crystal  system  functional  remark  mean Born effective charge Z*aa of Ba [e]  bb component of the Born effective charge tensor averaged over Ba sites [e]  mean Ba Born charge Z* parallel to the c axis [e]  mean Born effective charge Z*aa of Zr [e]  bb component of the Born effective charge tensor averaged over Zr sites [e]  mean Zr Born charge Z* parallel to the c axis [e]
(Sc, Nb) co-doped BaZrO₃ perovskite (1 Sc and 1 Nb on Zr sites per 8 f.u.)  lowest arrangement found, stress-free, space group C2/m, pseudocubic axes a ≤ b ≤ c  PBEsol on r²SCAN+rVV10 geometries  not checked against measurements; its symmetry isn't settled  2.75  2.75  2.77  6.17  6.17  6.14
Hf-doped BaZrO₃ perovskite (4 Hf replacing Zr per 8 f.u.)  one quasi-random cell, stress-free, space group P42/mmc, pseudocubic axes a ≤ b ≤ c  PBEsol on r²SCAN+rVV10 geometries  not checked against measurements  2.75  2.75  2.75  6.04  6.04  6.05